Computed values

## C15 LaFe2 (Fd-3m)
r²SCAN results
electronic DOS in a window of about ±0.4 eV centered on the Fermi energy: 0.941 states/eV per atom
spin polarization near the Fermi level: -45.75 %
maximum atom-resolved spin moment: 2.639 μ_B

## Ca3Cu2O5 (Immm), fluorine replacing oxygen (site 3 of 3), 20% F doping
LAK results
electronic DOS in a window of about ±0.4 eV centered on the Fermi energy: 0.167 states/eV per atom

## ordered Sn0.2Ge0.8 (Cm), bismuth replacing tin (site 1 of 2), sublattice concentration 1/6
LDA results
electronic DOS in a window of about ±0.4 eV centered on the Fermi energy: 0.170 states/eV per atom

## Ni2AgIn3 (Cmmm)
r²SCAN results
electronic DOS in a window of about ±0.4 eV centered on the Fermi energy: 0.441 states/eV per atom

## chromium (Im-3m), substitutional cobalt atom, sublattice concentration 1/32
r2SCAN+rVV10 results
remark: doubtful
electronic DOS in a window of about ±0.4 eV centered on the Fermi energy: 0.241 states/eV per atom
spin polarization near the Fermi level: 45.49 %
total spin moment per cell: 3.699 μ_B
maximum atom-resolved spin moment: 2.551 μ_B

## Cu7In6 (R-3m), mercury replacing indium (16-fold site), sublattice concentration 1/24
PBEsol results
electronic DOS in a window of about ±0.4 eV centered on the Fermi energy: 0.338 states/eV per atom

## Cu3Au-type VPt3, aluminum replacing vanadium, sublattice concentration 1/8
PBEsol results
electronic DOS in a window of about ±0.4 eV centered on the Fermi energy: 0.953 states/eV per atom
spin polarization near the Fermi level: 60.78 %
total spin moment per cell: 8.023 μ_B
maximum atom-resolved spin moment: 1.406 μ_B

## Hf10PtSb5 (C2), neutral Sb-on-Hf antisite (15-fold site), 32-atom cell
HSE06 results
electronic DOS in a window of about ±0.4 eV centered on the Fermi energy: 0.475 states/eV per atom

## Zr3Ta3Al2C4 (P3m1), Ge substituting for Al (next to 6 Al, 3 Ta and 3 Zr), 1 in 6
HSE12 results
electronic DOS in a window of about ±0.4 eV centered on the Fermi energy: 0.240 states/eV per atom

## Ca3Pt4Ga4 (I-42m), neutral calcium vacancy (site 1 of 2), simulation box of 33 atoms
HSE06 results
electronic DOS in a window of about ±0.4 eV centered on the Fermi energy: 0.328 states/eV per atom

## Mg14CuBi (P-6m2), lithium replacing magnesium (next to 12 Mg), sublattice concentration 1/28
HSE12 results
electronic DOS in a window of about ±0.4 eV centered on the Fermi energy: 0.337 states/eV per atom

## Ti16Al15Ge (I4/mmm)
r2SCAN+SOC results
electronic DOS in a window of about ±0.4 eV centered on the Fermi energy: 0.771 states/eV per atom

## TaW2MoSe8 (Cm)
GFN1-xTB (tight binding) results
electronic DOS in a window of about ±0.4 eV centered on the Fermi energy: 0.358 states/eV per atom

## PtPdSi (Pm), copper replacing platinum (site 1 of 3), sublattice concentration 1/12
PBEsol results
electronic DOS in a window of about ±0.4 eV centered on the Fermi energy: 0.181 states/eV per atom

## La2Pd4Sb3As (P-4m2), neutral palladium-on-antimony antisite defect (5-fold site), simulation box of 30 atoms
HISS results
electronic DOS in a window of about ±0.4 eV centered on the Fermi energy: 0.342 states/eV per atom

## YbB2 (P6/mmm), neutral He interstitial, 54-atom cell
PBEsol results
remark: doubtful: the average over energy may be far from the value at the Fermi level itself, and can even change the other way
electronic DOS in a window of about ±0.4 eV centered on the Fermi energy: 2.712 states/eV per atom

## PtCuTe4 (P2/m), neutral Cu vacancy, 48-atom cell
r2SCAN+SOC results
electronic DOS in a window of about ±0.4 eV centered on the Fermi energy: 0.479 states/eV per atom

## AuCu14Al (Amm2)
PBEsol results
electronic DOS in a window of about ±0.4 eV centered on the Fermi energy: 0.309 states/eV per atom

## AgCuPS4 (I-4), neutral silver vacancy, simulation box of 35 atoms
r²SCAN results
electronic DOS in a window of about ±0.4 eV centered on the Fermi energy: 0.592 states/eV per atom

## CdZn2STe2 (C222)
PBEsol results
electronic DOS in a window of about ±0.4 eV centered on the Fermi energy: 0.045 states/eV per atom

## Zr4NbN5 (R-3m), neutral niobium-on-zirconium antisite defect (site 1 of 2), simulation box of 30 atoms
PBEsol results
electronic DOS in a window of about ±0.4 eV centered on the Fermi energy: 0.321 states/eV per atom

## Hf6GeAs2 (P31m)
HSE12s results
electronic DOS in a window of about ±0.4 eV centered on the Fermi energy: 0.316 states/eV per atom

## FeCo3Si4 (R3), Ge substituting for Si (next to 6 Co, 1 Fe and 6 Si), 1 in 16
r²SCAN results
electronic DOS in a window of about ±0.4 eV centered on the Fermi energy: 0.403 states/eV per atom
spin polarization near the Fermi level: -31.78 %
maximum atom-resolved spin moment: 1.007 μ_B

## ScTi2Ir9 (P4/mmm), Ag substituting for Ir (site 1 of 4), 5.56% Ag
WC results
electronic DOS in a window of about ±0.4 eV centered on the Fermi energy: 0.817 states/eV per atom

## Ti5Ge3 (P6_3/mcm), lutetium replacing titanium (15-fold site), sublattice concentration 1/20
SOGGA results
electronic DOS in a window of about ±0.4 eV centered on the Fermi energy: 0.746 states/eV per atom

## SrAg6As2 (P4/mmm), neutral arsenic vacancy, simulation box of 36 atoms
r2SCAN+SOC results
electronic DOS in a window of about ±0.4 eV centered on the Fermi energy: 0.278 states/eV per atom

## WPt6Ag (P4/mmm), neutral platinum vacancy (next to 8 Pt and 4 W), simulation box of 32 atoms
MS-B86bl results
electronic DOS in a window of about ±0.4 eV centered on the Fermi energy: 0.673 states/eV per atom

## La2PtNiZn4 (Amm2)
r2SCAN+rVV10 results
electronic DOS in a window of about ±0.4 eV centered on the Fermi energy: 0.434 states/eV per atom

## LaPd4Ga (Cmmm), tin replacing gallium, 25% Sn doping
HSE12s results
electronic DOS in a window of about ±0.4 eV centered on the Fermi energy: 0.316 states/eV per atom

## Mg2YPt9 (P4/mmm), copper replacing magnesium, sublattice concentration 1/4
r²SCAN results
electronic DOS in a window of about ±0.4 eV centered on the Fermi energy: 0.763 states/eV per atom

## Y4Ag (I4/m)
HSE06 results
electronic DOS in a window of about ±0.4 eV centered on the Fermi energy: 1.009 states/eV per atom

## ordered SrMg0.25Zn0.75 (I4/mmm)
WC results
electronic DOS in a window of about ±0.4 eV centered on the Fermi energy: 0.710 states/eV per atom